Sn2WMoS8 (P3m1) by MACE-MPA-0+D3(BJ) (machine-learned potential) -> bulk modulus B 57 GPa
BaAgCuSb2 (P4/nmm) by PET-MAD-S 1.6 (machine-learned potential) -> bulk modulus B 58 GPa
LuF3 (P63/m), on the lattice of NpF3 by r2SCAN -> bulk modulus B 29 GPa
BaSrCu₂Si₂ (P6̄m2) by PET-OMAD-S (machine-learned potential) -> bulk modulus B 55 GPa
Rb₂SrCdSb₂ (P4̄m2) by PET-OMAD-S (machine-learned potential) -> bulk modulus B 19 GPa
Sc₃Zn (Pm3̄m) by MACE-MPA-0 (machine-learned potential) -> bulk modulus B 57 GPa
W2Ir3Ni3 (P-6m2) by SevenNet-l3i5 (machine-learned potential) -> bulk modulus B 312 GPa
Pt5Mn (P4/mmm) by PBEsol (remark: not the ground state) -> bulk modulus B 244 GPa
HfTi₂PdNi₃P₄ (Pm), on the lattice of HfTi2PdNi3As4 by PBEsol -> bulk modulus B 108 GPa
Ni3Ag2Cu2 (C2/m), on the lattice of Pd3Ag2Cu2 by PBEsol -> bulk modulus B 73 GPa
Ba₂Se₃ (P1̄) by LDA -> bulk modulus B 41 GPa
ScY2Ga2N5 (Imm2), on the lattice of ScIn2Ga2N5 by PBEsol -> bulk modulus B 180 GPa
Sc2CF2 (P-3m1) by rVV10 -> bulk modulus B 81 GPa
HfTa₄Fe (C2/m) by SevenNet-0 (machine-learned potential) (remark: doubtful: it relaxed to a cell whose proportions differ from the given one's by over 8%) -> bulk modulus B 168 GPa
SiGe (P6₃mc) by MACE-MPA-0 (machine-learned potential) -> bulk modulus B 76 GPa
AlBr2I (C2/m) by r2SCAN+D3(BJ) -> bulk modulus B 19 GPa